formula; case; theory; remark; ⁶⁷Zn quadrupole coupling C_Q (eQV_zz/h) [MHz]; EFG asymmetry parameter η
low-density amorphous InGaZnO₄ (5.24 g/cm³); "Zn atom (bonded to 5 O; 3.99 Å from the defect) at an O vacancy (charge 0; the missing O was bonded to 2 In, 1 Ga and 1 Zn; nearest metals Ga at 1.6 Å, Zn at 1.7 Å, In at 2.5 Å, In at 3.2 Å and Ga at 3.8 Å)"; r²SCAN; "such values missed their lab check; a learned potential made the glass"; 7.8; 0.85